Computed values

compound	symmetry	case	theory	density of states within about 0.4 eV of the Fermi level [states/eV per atom]
Mo6NiPt	P4/mmm, no. 123	vanadium on the molybdenum site (next to 8 Mo and 4 Ni), substitution level 1/24	DFT-PBEsol	0.917
Al5AsInN5	P3m1, no. 156	C_{N} center (site 1 of 5), substitution level 1/15	DFT-HSE06	0.048
TiMoSe3Te	P3m1	-	SOGGA11	0.358
Sc4S3	Cmmm	-	optB88-vdW	0.570